DFT results

When a Cl atom (bonded to Zr, and to Ir of the surface; one of 3 alike) of intact adsorbed ZrCl4 on clean (111) surface of iridium (surface coverage 0.98 nm⁻²) is calculated with PBEsol ΔSCF on r²SCAN+rVV10 geometries (remark: its lab check passed, but had no case like this), the Cl 2p3/2 BE (vs. E$_{F}$, one-point calibration to experiment) is 198.34 eV.

When a C atom (in C5H13O2Si; bonded to 2 H and 2 C) of the adsorbed product of the step O-H* + Si(nPr)(OMe)3 → O-Si(nPr)(OMe)2* + MeOH on α-cristobalite SiO$_{2}$(101) surface with 4.9 single silanol groups per nm² (surface coverage 0.61 nm⁻²) is calculated with HSE06 ΔSCF on r²SCAN+rVV10 geometries (remark: its lab check passed, but had no case like this; the product may have lower forms), the E$_{B}$(C 1s) (adsorbate-free surface E$_{vac}$ = 0, calibrated to one experimental line) is 290.58 eV.